Simulation summary

According to rev-vdW-DF2, a two-dimensional (2D) nanosheet of GeBiSbSe₄ (R3m) (1 layer) (remark: doubtful) has an E_vac − E_CBM of 5.9 eV.
At the PBEsol level, a neutral Al vacancy (site 2 of 4) in WPt6Al6 (Cm) (26-atom cell) shows a density of states within about 0.4 eV of the Fermi energy of 0.432 states/eV per atom.
At the revPBE level, the neutral point defect Reᵢ in ReSTe (I4̄m2) (24-atom cell, from the pure elements) (remark: doubtful: it includes the strain energy of another functional's geometry) shows a ΔEf of 4.8 eV.
According to PBE0@PBE, the (010) surface of HgP4 (P21/c) (15.6 Å film) has a computed band gap of 1.7 eV.
According to PBEsol, the point defect Ta(Hf) (site 1 of 2) in Hf₃ZrO₈ (Amm2) (1 in 6) has a computed widest gap in the density of states around EF of 3.814 eV and a computed electronic gap between occupied and empty levels of 0.000 eV.
According to PET-OMat-S (machine-learned potential), PtPdSi2 (Pmn21) has a V/N of 15 Å3/atom.
According to PBE, the neutral point defect Oᵢ in In₅AlSb₆ (Pmm2) (24-atom cell, from the pure elements) (remark: doubtful: it includes the strain energy of another functional's geometry) has a ΔEf of -2.0 eV.
At the PBEsol level, Al₄SnSiO₁₀ (Amm2) shows a mass per unit volume of 4.235 g/cc, an avg. NN distance rNN of 1.831 Å, a unit cell dimension a of 9.657 Å, a b-axis lattice constant of 3.580 Å, a length of lattice vector c of 9.407 Å and an average bond length from Si to its 6 closest atoms of 1.824 Å.
At the LDA level, the neutral point defect V(Si) (site 5 of 7) in Si₇CGe₆ (P1) (28-atom cell) shows a density of states within about 0.4 eV of the Fermi energy of 0.178 states/eV per atom.
In the lab, undoped AlP (sphalerite, F-43m) shows a band gap of 2.5 eV (298 K). According to PBEsol, the point defect Mg(Al) in zinc-blende AlP (1 in 16) has a computed widest gap in the density of states around EF of 1.438 eV and a computed electronic gap between occupied and empty levels of 0.000 eV.
According to LDA, the (110) surface plane of VMn (Pm3̄m) (4.0 Å film) (remark: doubtful) has a surface energy γ of 3.4 J/m^2.
At the rev-vdW-DF2 level, the neutral point defect V(Mg) in MgO (Fm3̄m) (32-atom cell, O-rich) shows a ΔEf of 2.7 eV.
According to PBE, Cu₆In₃Sc₂GaO₁₂ (P3̄1m) (remark: doubtful: it includes the strain energy of another functional's geometry) has a ΔE_mix vs. P3̄m1 Cu₂InGaO₄ and P3̄m1 Cu₂InScO₄ of 7.682 meV/atom.
According to LDA, the (001) surface plane of Co2Si-type Ni₂Ge (10.9 Å film) has a WF of 4.6 eV.
According to LDA, the (112̄0) surface plane of In₂AlNP₂ (P3m1) (7.7 Å film) (remark: doubtful: it includes the strain energy of another functional's geometry) has a surface energy γ of 0.8 J/m^2.
According to r2SCAN+D3(BJ)-ATM, a neutral Ge vacancy (site 2 of 2) in Ge3SiO8 (P2/m) (48-atom cell) has a net spin magnetic moment per cell of 4 μ_B and a maximum atom-resolved spin moment of 0.661 μ_B.